Calculations on URh2Ge2 (I4/mmm) (+2.4% uniaxial strain along [100], other dimensions held) with DFT-LDA yield a density of states within about 0.4 eV of the Fermi level of 1.708 states/eV per atom, a largest spin moment on one atom of 1.860 μB, an energy relative to the unstrained cell of 7.530 meV/atom and a uniaxial stress, positive in tension of 5.385 GPa.
With vdW-DF2, we obtain for FeNbF6 (Fm-3m) (non-spin-polarized) a density of states within about 0.4 eV of the Fermi level of 1.409 states/eV per atom.
Calculations on Zr2Ti2Ru3N7 (R3m) with GGA-PBEsol yield a density of states within about 0.4 eV of the Fermi level of 0.362 states/eV per atom.
With GGA-PBEsol, we obtain for AgTiSnS4 (Imma) (+1% uniaxial strain parallel to [001]) a density of states within about 0.4 eV of the Fermi level of 0.323 states/eV per atom, an energy relative to the unstrained cell of 0.346 meV/atom and a uniaxial stress, positive in tension of 0.560 GPa.